Q: What does r²SCAN+D3(BJ) give for Ca₃Zn₃S₅Se (space group No. 156)?
A: The mean electronic relative permittivity is 4.572, the long-wavelength refractive index (mean over directions) is 2.138 and the birefringence (extraordinary less ordinary index) is -0.096.